{"compound": "rhombohedral Cu2Ag2Co", "space_group": "R3m", "system": "biaxial ε∥ = +1.5%, (0001) plane", "method": "DFT-PBEsol", "remark": "doubtful", "energy relative to the unstrained cell [meV/atom]": 4.849}
{"compound": "VCoSi", "space_group": "Amm2", "system": "+3% biaxial strain in the (001) plane, other dimensions held", "method": "DFT-PBEsol", "remark": "doubtful", "energy relative to the unstrained cell [meV/atom]": 33.04}
{"compound": "cubic Hf2SiN4", "space_group": "Fd-3m", "system": "biaxial ε∥ = +1%, (111) plane", "method": "DFT-PBEsol", "energy relative to the unstrained cell [meV/atom]": 3.204, "mean in-plane stress, positive in tension [GPa]": 4.721}
{"compound": "cubic BiPtY", "space_group": "F-43m", "system": "ε_[001] = +0.8%, uniaxial", "method": "DFT (LDA)", "energy relative to the unstrained cell [meV/atom]": 0.581, "uniaxial stress, positive in tension [GPa]": 0.971}